Task: estimate the GGA-PBE result for the NiTiSi2(100) surface (Pmn21, orthorhombic) (7.6 Å film).
Answer: work function 4.29 eV